Simulation summary

According to r²SCAN+rVV10 on rescaled rev-vdW-DF2 geometries, In_Si in WSi2(112) (tetragonal phase, Si termination, depth 4.4 Å) (remark: the same calculation in rev-vdW-DF2 missed its lab check on pure metals) has a substitution energy (In taken from gaseous InH3 minus 3/2 H2, Si returned to solid Si) of 0.33 eV.
At the BEEF-vdW on rescaled rev-vdW-DF2 geometries level, the Sn_Ti defect 4.7 Å beneath the Si-terminated (111) surface of C54-TiSi2 (axes a < b < c) (remark: the same calculation in rev-vdW-DF2 missed its lab check on pure metals; the clean surface is partly reconstructed) shows a substitution energy (Sn taken from solid α-Sn, Ti returned to solid Ti) of 4.74 eV.